Crystal  System  Functional  Remark  Electric quadrupole coupling constant C_Q of the O-17 nucleus [MHz]
amorphous InGaZnO4 with a low mass density of 5.24 g cm⁻³  O atom (bonded to 1 In, 1 Ga and 1 Zn; 3.23 Å from the defect) at an O vacancy holding one H (charge +1; as H on metal; the missing O was bonded to 2 In and 2 Zn; nearest metals In at 2.0 Å, Zn at 2.2 Å, In at 2.2 Å, Zn at 2.3 Å and Ga at 3.4 Å)  HSE06 on r2SCAN geometries  such values missed their lab check; a learned potential made the glass; the sign means little, as η is near 1  3.09